Calculated properties

Formula & Symmetry & Case & Theory & Result \\
\hline
MgAl2SiO6 & R-3 & - & GGA-PBEsol & cell volume per atom 9.0 Å³ per atom \\
Mg3Pb3Se5Te & P3m1 & - & HSE & calculated minimum direct band gap 1.757 eV; directional harmonic mean hole mass ⟨1/m_h*⟩⁻¹ 0.899 m₀ \\
Ba2MgSeO6 & Fm-3m & +2.4% biaxial strain in the (001) plane & OFR2 & E_onset (α = 10 μm⁻¹) 5.416 eV; reflectivity R(λ = 589 nm) 14.46 %; 589 nm refractive index 2.199; extinction coefficient κ (λ = 589 nm) 0.222; 193 nm refractive index 2.422; extinction coefficient κ (λ = 193 nm) 0.396 \\
Hf2ZrSn2Se10 & P-3m1 & -1% biaxial strain in the (0001) plane & r²SCAN & calculated VBM–CBM gap 0.61 eV \\